DFT results

Compound & Symmetry & Case & Functional & Result & observed \\
\hline
RbP3Te2O12 & R-3c & - & r2SCAN & ρ$_{calc}$ 3.54 g cm⁻³; decomposition energy ΔE$_d$ (compound minus competing phases) 53 meV per atom; cohesive energy 4.64 eV per atom & - \\
rhombohedral Li$_4$CeSn$_2$ & R$\bar{3}$m & - & LDA & ρ$_{calc}$ 4.72 g cm⁻³ & - \\
trigonal LiNbTeO$_6$ & P3 & - & vdW-DF-cx & ρ$_{calc}$ 4.82 g cm⁻³ & - \\
tetragonal La$_4$Ac$_2$TlIn & I4/mmm & - & r²SCAN+rVV10 & ρ$_{calc}$ 8.19 g cm⁻³; decomposition energy ΔE$_d$ (compound minus competing phases) 45 meV per atom; cohesive energy 4.01 eV per atom; total DOS at the Fermi energy 1.57 per eV per atom & - \\
hexagonal BaGaH$_5$ & P6$_3$mc & - & r2SCAN & ρ$_{calc}$ 4.07 g cm⁻³; cohesive energy 2.68 eV per atom & - \\
hexagonal SrBe$_3$O$_4$ & P$\bar{6}$2c & - & r²SCAN+rVV10 & ρ$_{calc}$ 3.67 g cm⁻³; decomposition energy ΔE$_d$ (compound minus competing phases) -4 meV per atom; cohesive energy 6.16 eV per atom & - \\
orthorhombic K$_2$TiO$_3$ & Cmc2$_1$ & - & r²SCAN+rVV10 & ρ$_{calc}$ 2.57 g cm⁻³; decomposition energy ΔE$_d$ (compound minus competing phases) 51 meV per atom; cohesive energy 5.20 eV per atom & K2TiO3 (orthorhombic, Cmcm): density 3.1 g/cm³ (298 K) \\
LaI3 & Cmcm & - & r²SCAN+D4 & ρ$_{calc}$ 5.39 g cm⁻³; decomposition energy ΔE$_d$ (compound minus competing phases) -183 meV per atom & density 5.6 g/cm³ (orthorhombic, 298 K) \\
hexagonal Ba$_2$Mg$_3$GeSb$_2$ & P6$_3$/mmc & - & r2SCAN & ρ$_{calc}$ 4.31 g cm⁻³; decomposition energy ΔE$_d$ (compound minus competing phases) 53 meV per atom; cohesive energy 3.08 eV per atom & - \\
tetragonal Li$_2$PdSn$_2$ & I4$_1$/amd & - & r2SCAN & ρ$_{calc}$ 6.05 g cm⁻³; decomposition energy ΔE$_d$ (compound minus competing phases) -18 meV per atom; cohesive energy 3.26 eV per atom; total DOS at the Fermi energy 0.33 per eV per atom & - \\
tetragonal CsTaSeF$_4$ & P4/m & - & r²SCAN+rVV10 & ρ$_{calc}$ 5.26 g cm⁻³; cohesive energy 5.09 eV per atom & - \\
NaLaS2 & R-3m & - & r²SCAN+rVV10 & ρ$_{calc}$ 3.74 g cm⁻³; decomposition energy ΔE$_d$ (compound minus competing phases) -43 meV per atom; cohesive energy 5.01 eV per atom & - \\
RbNaNb2O6 & P4mm & - & PBEsol & ρ$_{calc}$ 5.04 g cm⁻³ & - \\
LiSr2MnH6 & Fm-3m, cubic & - & r²SCAN+rVV10 & ρ$_{calc}$ 3.91 g cm⁻³; decomposition energy ΔE$_d$ (compound minus competing phases) 24 meV per atom; cohesive energy 2.82 eV per atom & - \\
tetragonal AuBI$_4$ & P$\bar{4}$2c & - & r²SCAN+rVV10 & ρ$_{calc}$ 5.68 g cm⁻³; decomposition energy ΔE$_d$ (compound minus competing phases) 60 meV per atom; cohesive energy 2.65 eV per atom & - \\
orthorhombic SbSeI & Pnma & - & r²SCAN+rVV10 & ρ$_{calc}$ 5.35 g cm⁻³; decomposition energy ΔE$_d$ (compound minus competing phases) 39 meV per atom; cohesive energy 2.64 eV per atom & density 5.88 g/cm³ (298 K, X-ray) \\
Cs2ScInBr6 & Fm-3m & - & r²SCAN+rVV10 & ρ$_{calc}$ 4.04 g cm⁻³; decomposition energy ΔE$_d$ (compound minus competing phases) 39 meV per atom; cohesive energy 3.51 eV per atom & - \\
hexagonal Sc$_2$Al & P6$_3$/mmc & - & r2SCAN & ρ$_{calc}$ 3.04 g cm⁻³; decomposition energy ΔE$_d$ (compound minus competing phases) -22 meV per atom; cohesive energy 4.26 eV per atom; total DOS at the Fermi energy 0.90 per eV per atom & - \\
rhombohedral BiCuSe$_2$ & R$\bar{3}$m & - & r2SCAN & ρ$_{calc}$ 7.97 g cm⁻³; decomposition energy ΔE$_d$ (compound minus competing phases) 119 meV per atom; cohesive energy 3.02 eV per atom & - \\
double perovskite LiBa$_2$ReO$_6$ & - & - & r²SCAN+rVV10 & ρ$_{calc}$ 7.10 g cm⁻³; decomposition energy ΔE$_d$ (compound minus competing phases) -99 meV per atom; cohesive energy 5.77 eV per atom & - \\
LiDySiO4 & Pnma, orthorhombic & - & r2SCAN & ρ$_{calc}$ 5.20 g cm⁻³; decomposition energy ΔE$_d$ (compound minus competing phases) 21 meV per atom & - \\
LaTcN3 & Pm-3m & - & r²SCAN+rVV10 & ρ$_{calc}$ 7.65 g cm⁻³; cohesive energy 5.89 eV per atom; total DOS at the Fermi energy 0.265 per eV per atom & - \\
gamma-Ag$_{10}$Te$_4$Br$_3$ & - & - & r2SCAN & ρ$_{calc}$ 7.19 g cm⁻³; decomposition energy ΔE$_d$ (compound minus competing phases) -3 meV per atom; cohesive energy 2.69 eV per atom & - \\
cubic Mg$_6$Ni$_{16}$P$_7$ & Fm$\bar{3}$m & - & r2SCAN & ρ$_{calc}$ 6.36 g cm⁻³; decomposition energy ΔE$_d$ (compound minus competing phases) 22 meV per atom; cohesive energy 4.27 eV per atom; total DOS at the Fermi energy 0.39 per eV per atom & - \\
NaInTe2 & I4/mcm & - & r²SCAN+rVV10 & ρ$_{calc}$ 5.29 g cm⁻³; cohesive energy 2.93 eV per atom & - \\
BiGaO3 & R3c & - & PBEsol & ρ$_{calc}$ 9.01 g cm⁻³ & - \\
tetragonal Ac$_4$Pd$_{11}$Au & I4/mmm & - & r2SCAN & ρ$_{calc}$ 11.85 g cm⁻³; decomposition energy ΔE$_d$ (compound minus competing phases) 50 meV per atom; cohesive energy 4.66 eV per atom; total DOS at the Fermi energy 0.20 per eV per atom & - \\
hexagonal SrPd$_9$P$_3$Te$_2$ & P6$_3$/mmc & - & r2SCAN & ρ$_{calc}$ 8.18 g cm⁻³; cohesive energy 4.13 eV per atom; total DOS at the Fermi energy 0.524 per eV per atom & - \\
orthorhombic Li$_4$ZnN$_2$ & Immm & - & optB86b-vdW & ρ$_{calc}$ 2.20 g cm⁻³ & - \\
Cs4HgTeF4 & P3m1 & - & rev-vdW-DF2 & ρ$_{calc}$ 5.19 g cm⁻³ & - \\
tetragonal Rb$_2$TeBr$_2$Cl$_4$ & I4/m & - & r²SCAN+rVV10 & ρ$_{calc}$ 3.59 g cm⁻³; decomposition energy ΔE$_d$ (compound minus competing phases) 3 meV per atom; cohesive energy 2.81 eV per atom & - \\
tetragonal Y$_2$MgRuCl & P4/nmm & no spin & r²SCAN+rVV10 & ρ$_{calc}$ 4.93 g cm⁻³; cohesive energy 4.56 eV per atom; total DOS at the Fermi energy 0.499 per eV per atom & - \\